{"compound": "amorphous ternary oxide containing indium and zinc in a mole ratio of 1 to 2", "system": "O atom (bonded to 1 In and 3 Zn; 3.66 Å from the defect) at interstitial H (charge -1; as H on metal; nearest metals Zn at 1.6 Å, In at 2.2 Å, Zn at 2.4 Å, Zn at 3.1 Å and In at 3.3 Å)", "method": "LAK on r²SCAN geometries", "remark": "such values missed their lab check; a learned potential made the glass; usually not the lowest form at this charge", "quadrupole coupling C_Q of ¹⁷O [MHz]": 3.53}
{"compound": "Ge-Si bond oxidation in an aqueous medium with H2SO5 as the oxidizing agent (SiGe represented by a GeH(OH)2-SiH3 cluster)", "system": "stepwise oxidation mechanism, with 3 additional explicit waters, etchant as a preformed complex at 1 M", "method": "r²SCAN-D4/SMD//B3LYP-D4", "remark": "this method missed its lab check; ωB97M-V's barriers for Ge and SiGe are far above those from measured etch rates", "Gibbs energy barrier at 25 °C (largest rise from the reactants or any minimum reached first) [kJ/mol]": 69.8, "log10 of the Eyring rate per bond in s⁻¹ (25 °C, 1 mol/L of preassociated etchant)": 0.6}
{"compound": "amorphous 10:1:1 indium-gallium-zinc oxide", "system": "O atom (of a hydroxyl; neighbours In at 2.25 Å (which has 6 O), In at 2.27 Å (6 O), In at 2.28 Å (6 O); H at 0.983 Å; 0.98 Å from the defect) at interstitial H (charge +1; as a hydroxyl; nearest metals In at 2.8 Å, In at 2.9 Å, In at 2.9 Å, In at 3.0 Å and In at 3.0 Å)", "method": "HSE06 on r²SCAN geometries", "remark": "such values missed their lab check; a learned potential made the glass; includes a lasting rearrangement of the glass", "quadrupole coupling C_Q of ¹⁷O [MHz]": -5.36, "field-gradient asymmetry η": 0.12}
{"compound": "reaction Ir(C2H4)2(acac)* → Ir(CH3C(O)CC(CH3)O)(C2H4)2* + H* on Ir(111) precovered with 2.5 acac per nm²", "system": "1.61 nm² cell, acac: acetylacetonate", "method": "rev-vdW-DF2", "remark": "this method missed its lab check on clean surfaces' barriers; the barrier may be far too high, as the path may not begin at the reactant's lowest pose", "activation barrier from the adsorbed reactant [eV]": 1.20}
{"compound": "a free-standing (-111) film of 6 cation layers cut from monoclinic (P21/c) Hf0.5Zr0.5O2", "system": "Hf and Zr in alternate planes, with 2 H2O taken up on each face, doped with 2 Y for Hf and 1 O vacancy per 44 Å² cell, dopants in the outermost cation layer at the face with the higher vacuum level before doping", "method": "one-shot HSE06 on r²SCAN+rVV10 orbitals and geometries", "remark": "the same calculation in r2SCAN+rVV10 missed its lab check", "segregation energy from the film's middle (negative if favorable) [eV per Y]": -0.842}
{"compound": "cleavage of the Cd–Te bond by H3PO4 in water for the Cd(OH)(H2O)2-TeH cluster model of CdTe", "system": "extra explicit waters: 3, etchant: 1 M, mechanism: direct (no adduct), path: alternative to the lowest found", "method": "PBE0-D3(BJ)/SMD//B3LYP-D4", "remark": "this method missed its lab check; the metal has fewer neighbors than in many solids, so may react far more easily than its film; the metal may hold too few waters; ωB97M-V's barriers on metals are below measured ones", "Gibbs energy barrier at 25 °C (largest rise from the reactants or any minimum reached first) [kJ/mol]": 73.2}
{"compound": "monoclinic hafnium oxide", "system": "defect pair of an interstitial N atom and Nb on the Hf site, charge -1, spin 1/2, about C1 symmetry, nucleus: Hf with 7 O at 2.03 to 2.86 Å and 1 N at 2.18 Å, 3.53 Å from the atom with the most spin", "method": "DD-PBE0 on HSE06 geometries", "remark": "hardly checked against measurements for such a metal; this charge is never the stable one; the isotropic part lacks core polarization", "isotropic ¹⁷⁷Hf hyperfine coupling a [MHz]": 28.1, "axial ¹⁷⁷Hf hyperfine coupling b (A∥ = a + 2b) [MHz]": 0.73}
{"compound": "β-gallium oxide", "space_group": "C2/m, No. 12", "system": "Nb on the Ga site, Ga(oct) site, q = +1, 1 unpaired electron, phonon scattering by free carriers omitted, 1×10^20 cm^-3 defects, orientation-averaged", "method": "HSE06 (partly with r²SCAN force constants) + T-matrix and Boltzmann transport", "remark": "the same calculation in r2SCAN missed its lab check on dopants that give free carriers; the defect's scattering is probably a little low; leaves out scattering by the defect's spin or reorientation; probably a little high, from the phonon mesh", "reduction of the lattice thermal conductivity at 300 K [%]": 7.1, "added thermal resistivity at 300 K [m K/kW]": 4.7}
{"compound": "HZO (HfZrO4)", "space_group": "Pc, No. 7", "system": "defect pair of W on the Hf site and Ga on the Hf site, polar orthorhombic phase, Hf and Zr in alternate (001) planes, charge -1, spin 1, about C1 symmetry, nucleus: O with 1 Ga at 2.07 Å, 1 W at 2.17 Å and 2 Zr at 2.17 to 2.31 Å, 2.17 Å from the atom with the most spin", "method": "DD-PBE0 on HSE06 geometries", "isotropic ¹⁷O hyperfine coupling a [MHz]": -1.25, "axial ¹⁷O hyperfine coupling b (A∥ = a + 2b) [MHz]": -2.36, "quadrupole coupling eQVzz/h of ¹⁷O [MHz]": -1.95, "net spin on the atom (in its Voronoi cell) [electrons]": 0.045}
{"compound": "conversion of adsorbed 1,3-cyclohexadiene into cyclo[CH2CHCHCHCHCH]* and H* on Mo(110) precovered with 10.7 O/nm²", "system": "1.12 nm² cell, chd: 1,3-cyclohexadiene", "method": "optB88-vdW//rev-vdW-DF2", "remark": "the same calculation in rev-vdW-DF2 missed its lab check on clean surfaces' barriers; the layer has a lower arrangement that the search missed; the layer rearranges into a higher form than its reference, and a lower one may exist", "energy of the transition state less that on the clean surface, both relative to the gas [eV]": 0.62}
{"compound": "HBr on Si(111) terminated by one OH group per surface Si atom", "system": "not dissociated, surface concentration 0.87E14 cm-2", "method": "r²SCAN+rVV10", "remark": "an idealized termination; at best metastable, as a reacted form is lower in r2SCAN+rVV10", "net Bader charge on the adsorbate [e]": 0.02, "vacuum level shift on adsorption [eV]": -0.20}
{"compound": "germanium (111) surface, fully chlorine-terminated with one Cl per top Ge atom, after adsorbing 6.4 Cl per nm²", "system": "1.25 nm² surface cell", "method": "r²SCAN+rVV10", "remark": "a rebuilt layer, which a real surface needn't reach", "number of broken back bonds in the cell": 18}